ωB97M-V/SMD//B3LYP-D4 predicts that Ge–H bond scission by OH⁻(aq) in the Ge(GeH3)2F-H cluster model of germanium (1 M etchant, 3 more waters treated explicitly, associative channel) (remark: this method missed its lab check; rough, as its top isn't a saddle; ωB97M-V's barriers for Ge and SiGe are far above those from measured etch rates) has a Gibbs free energy of activation ΔG‡ at 25 °C for the greatest climb from the reactants or any previously reached minimum of 98.2 kJ mol⁻¹, a log10 of the per-bond transition state theory rate in s⁻¹ at 25 °C in 1 M etchant of -4.4 and a log10 of the bimolecular Eyring rate constant per bond (L mol⁻¹ s⁻¹, 25 °C, dilute limit) of -3.6.

PBE0-D3(BJ)/SMD//B3LYP-D4 gives Si–C bond cleavage in Si(OH)3-CH2SiH3 (SiC or SiCO cluster model) via acid hydrolysis with H3O⁺ in water (1 M etchant, 2 more waters treated explicitly, direct channel with no intermediate adduct, distinct from the lowest-lying path found) (remark: this method missed its lab check; probably too high, as the hydronium must stay beside the bond) a Gibbs free energy of activation ΔG‡ at 25 °C for the greatest climb from the reactants or any previously reached minimum of 142.1 kJ mol⁻¹.

r²SCAN-D4/SMD//B3LYP-D4 gives the breaking of the Si-N bond in a cluster model of SiCN, Si(NH2)3-N(CH3)SiH3, by HF with H3O⁺ participation in the aqueous phase (3 extra explicit H2O, [preassociated etchant] = 1 M, associative mechanism) (remark: this method missed its lab check; probably overstates the barrier, as another protonated group would leave first; a lower path may exist; ωB97M-V's Si-N barriers are far below those from measured etch rates) a Gibbs free energy of activation ΔG‡ at 25 °C for the greatest climb from the reactants or any previously reached minimum of 42.7 kJ mol⁻¹ and a decadic logarithm of the Eyring–Polanyi rate per bond in s⁻¹ at 25 °C with the pre-formed etchant complex at 1 mol dm⁻³ of 5.3.

ωB97M-V/SMD//B3LYP-D4 gives the aqueous cleavage of the Sb-O bond of Sb(OH)2-OSb(OH)2 (a cluster model of the native oxide of a III-V compound of Sb) by HF with H3O⁺ (reactants plus 3 explicit H2O, preformed etchant complex conc. 1 M, associative mechanism, alt. to lowest path found) (remark: this method missed its lab check; rough, as a constrained structure stands in for a saddle) a Gibbs free energy of activation ΔG‡ at 25 °C for the greatest climb from the reactants or any previously reached minimum of 18.2 kJ mol⁻¹.